Crystal	Space group	Case	Method	Remark	²⁷Al isotropic hyperfine coupling constant [MHz]	²⁷Al anisotropic hyperfine constant b (A∥ = a + 2b) [MHz]
aluminum nitride	-	Cd substitutional on Al (CdAl), charge +1, spin 1, about C1 symmetry, nucleus: Al with 4 N at 1.87 to 1.89 Å, 1.89 Å from the atom with the most spin, the higher in isotropic coupling's size of 2 such	DD-PBE0 on HSE06 geometries	the isotropic part lacks core polarization	-14.4	0.69
α-aluminum oxide	R-3c	defect pair of a native O interstitial and a Si substitutional on Al (O_i–Si_Al), charge 0, spin 1/2, about C1 symmetry, nucleus: Al with 7 O at 1.87 to 2.15 Å, 1.87 Å from the atom with the most spin	DFT-HSE06	this charge is never the stable one; the isotropic part lacks core polarization	-31.1	0.86
sinoite (disilicon dinitride oxide)	-	defect pair of antisite O on the N sublattice and an Al substitutional on Si (ON–AlSi), charge -1, spin 1/2, about C1 symmetry, nucleus: Al with 2 O at 1.71 to 1.74 Å and 2 N at 1.83 to 1.84 Å, part of the defect, 3.65 Å from the atom with the most spin	DD-PBE0 on HSE06 geometries	this charge is never the stable one; the isotropic part lacks core polarization	-0.11	0.24